DFT results

crystal, symmetry, functional, remark, formation enthalpy [eV atom⁻¹]
Cd₃PtGa₃Ge₂, P6̄2m, DFT-LDA, doubtful: it includes the strain energy of another functional's geometry, -0.05